Calculated properties

Formula, Space group, Theory, Formation energy [eV per atom]
CdZn4O5, C2/m, DFT-HSE06, -1.30
Ti₃Mo₂Cu, "P4/mmm, No. 123", OFR2, -0.10
Sc₂IrPd, "P4/mmm, No. 123", rMS-RPBEl, -0.95
Sc₂NiGa₃, "P3m1, No. 156", vdW-DF2, -0.50
KMgBO₃, "C2/c, No. 15", DFT-r2SCAN, -2.58
Li₃Ag₂AuAt₆, "P31m, No. 157", DFT-r2SCAN, -0.82
Ru₃NiSi₂, "P4̄m2, No. 115", SCAN+rVV10, -0.22
CuZnBi, F-43m, DFT (LDA), 0.13